DFT results

[TPSS] orthorhombic Hf3TiIn (Imm2, orthorhombic), uniaxial ε_[100] = +3%, ε⊥ = 0: electronic density of states near the Fermi level (within about 0.2 eV) = 1.034 states/eV per atom
[HSE] FeGa (Cmcm) (remark: not the ground state): E_f = 0.01 eV/atom